Computed values

crystal & space group & system & theory & calculated E$_{gap}$ [eV] \\
\hline
CoCl3 & P-31m & sheet, 1 layer & rVV10 & 1.19 \\